First-principles data

Ta₈Pt (100) surface in I4/mmm, slab thickness = 9.6 Å / r2SCAN / surface energy γ: 3.34 J/m2